DFT results

gaseous NbI3, p = 10 Pa, p(N<sub>2</sub>) = 100 Pa | unimolecular rate theory on PBE0-D3(BJ) (remark: the same calculation in ωB97M-V missed its lab check on main-group rates) | log10 of the upper-bound overall first-order rate of one-step unimolecular decomposition in s⁻¹ at 100 °C -25.6 | log10 of the upper-bound overall first-order rate of one-step unimolecular decomposition in s⁻¹ at 200 °C -17.6 | log10 of the upper-bound overall first-order rate of one-step unimolecular decomposition in s⁻¹ at 300 °C -12.5 | log10 of the upper-bound overall first-order rate of one-step unimolecular decomposition in s⁻¹ at 400 °C -9.0 | conservative (lower-bound) decomposition temperature, total one-step unimolecular rate of 0.01 s⁻¹ 780 °C
gaseous O2, p = 10 Pa, p(N<sub>2</sub>) = 100 Pa | unimolecular rate theory on ωB97M-V//PBE0-D3(BJ) (remark: this method missed its lab check on main-group rates; unsure, as CCSD(T) disagrees) | log10 of the upper-bound overall first-order rate of one-step unimolecular decomposition in s⁻¹ at 100 °C -63.1 | log10 of the upper-bound overall first-order rate of one-step unimolecular decomposition in s⁻¹ at 200 °C -48.3 | log10 of the upper-bound overall first-order rate of one-step unimolecular decomposition in s⁻¹ at 300 °C -38.7 | log10 of the upper-bound overall first-order rate of one-step unimolecular decomposition in s⁻¹ at 400 °C -32.0
gaseous TaCp(CO)4, p = 10 Pa, p(N<sub>2</sub>) = 100 Pa | unimolecular rate theory on CCSD(T)//PBE0-D3(BJ) (remark: the same calculation in ωB97M-V missed its lab check on main-group rates; the fastest channel needs a change of spin, so may be far slower; a ground state's spin is unsure) | log10 of the upper-bound overall first-order rate of one-step unimolecular decomposition in s⁻¹ at 100 °C -9.3 | log10 of the upper-bound overall first-order rate of one-step unimolecular decomposition in s⁻¹ at 200 °C -3.4 | log10 of the upper-bound overall first-order rate of one-step unimolecular decomposition in s⁻¹ at 300 °C 0.4 | log10 of the upper-bound overall first-order rate of one-step unimolecular decomposition in s⁻¹ at 400 °C 3.1 | conservative (lower-bound) decomposition temperature, total one-step unimolecular rate of 0.01 s⁻¹ 230 °C
gaseous SiH3N(C(CH3)(NCH(CH3)2))(CH(CH3)2), p = 10 Pa, p(N<sub>2</sub>) = 100 Pa | unimolecular rate theory on CCSD(T)//PBE0-D3(BJ) (remark: the same calculation in ωB97M-V missed its lab check on main-group rates; faster routes may be missing) | log10 of the upper-bound overall first-order rate of one-step unimolecular decomposition in s⁻¹ at 100 °C -18.3 | log10 of the upper-bound overall first-order rate of one-step unimolecular decomposition in s⁻¹ at 200 °C -10.4 | log10 of the upper-bound overall first-order rate of one-step unimolecular decomposition in s⁻¹ at 300 °C -5.3 | log10 of the upper-bound overall first-order rate of one-step unimolecular decomposition in s⁻¹ at 400 °C -1.7 | conservative (lower-bound) decomposition temperature, total one-step unimolecular rate of 0.01 s⁻¹ 390 °C